First-principles data

rhombohedral ordered AlP0.5As0.5 in #160 by LDA -> direction-averaged hole mass mh (harmonic mean) 0.272 m0